{"formula": "Li6SbBi", "sg": "R-3m, No. 166", "case": "+1% (0001) biaxial strain, out-of-plane dimension fixed", "xc": "SCAN", "mean electron mass [electron masses]": 0.33}
{"formula": "PdRuSi", "sg": "P-62m, No. 189", "xc": "DFT (PBE)", "density of states within about 0.2 eV of the Fermi level [states/eV per atom]": 0.963, "spin polarisation near the Fermi level [%]": -3.47, "largest spin moment on one atom [μB]": 0.077}
{"formula": "AlInN2", "sg": "R-3m", "case": "on the lattice of ScInN2", "xc": "DFT (PBEsol)", "remark": "without LO-TO splitting", "top optical phonon [cm⁻¹]": 498}
{"formula": "rhombohedral BiAlO3", "xc": "DFT (PBEsol)", "hole mass (harmonic mean over directions) [m_e]": 1.536}
{"formula": "Zr3PtS8", "sg": "R-3m, No. 166", "xc": "DFT (PBE)", "energy of formation [eV per atom]": -1.16}
{"formula": "spinel CdY2Se4", "case": "[110], [001] shear strain component = +0.75%", "xc": "HSE06@PBE", "theoretical smallest direct gap [eV]": 1.476}
{"formula": "GeHfO2S", "sg": "P4/mmm, No. 123", "xc": "AM05", "theoretical band gap [eV]": 0.56}
{"formula": "WMoS3Se", "sg": "P3m1", "case": "-4.5% uniaxial strain along [0001]", "xc": "GFN1-xTB (tight binding)", "remark": "doubtful: it relaxed to a cell whose proportions differ from the given one's by over 8%", "theoretical smallest direct gap [eV]": 0.865}
{"formula": "ScAl3O6", "sg": "P-3m1", "xc": "GW (G₀W₀@PBE)", "theoretical band gap [eV]": 6.49}
{"formula": "SrAu2", "sg": "P6/mmm, No. 191", "case": "(0001) in-plane biaxial strain of -1%", "xc": "PBE+D3(BJ)", "density of states within about 0.2 eV of the Fermi level [states/eV per atom]": 0.325, "mean Fermi velocity [10⁵ m/s]": 8.061, "energy relative to the unstrained cell [meV/atom]": 2.804, "mean in-plane stress, positive in tension [GPa]": -1.764}
{"formula": "PbSi4C7", "sg": "P-6", "case": "at 3 GPa", "xc": "DFT (LDA)", "theoretical smallest direct gap [eV]": 0.239}
{"formula": "cubic KCdF3", "sg": "Pm-3m, No. 221", "xc": "HSE06@PBE", "theoretical smallest direct gap [eV]": 7.050}